Computed values

TaNb2W8 (C2/m), (001) surface, 13.7 Å film / HSE06 / work function Φ: 3.80 eV
tetragonal intermetallic Rh<sub>5</sub>Pt<sub>2</sub>(1 0 1) surface (I4/mmm), 8.0 Å film / HSE06 / work function Φ: 4.73 eV
Ag3Ga2, (0001) film, about 11 Å thick, with In for the outermost Ga / PBEsol / work function Φ: 3.98 eV
monoclinic intermetallic TiAgIn(1 0 0) surface (C2/m), 14.3 Å film / r2SCAN / work function Φ: 4.09 eV
hafnium titanium selenide (Hf<sub>3</sub>Ti<sub>2</sub>Se<sub>10</sub>), In incorporated on the Hf sublattice (site 2 of 2) in a sheet, 1 in 6 / HSE06 / work function Φ: 6.12 eV
tetragonal uranium manganese phosphide (UMn<sub>4</sub>P<sub>2</sub>) (P4<sub>2</sub>/mnm), (0 0 1) slab, 8.9 Å film / LDA (remark: doubtful) / work function Φ: 4.26 eV
orthorhombic lanthanum palladium gallium silicide (LaPdGa<sub>2</sub>Si) (Imm2), (1 0 0) slab, 8.4 Å film / r2SCAN / work function Φ: 3.98 eV
SrPdCuGe2 (I-4m2), (100)-oriented surface, 8.6 Å slab / HSE06 / work function Φ: 3.88 eV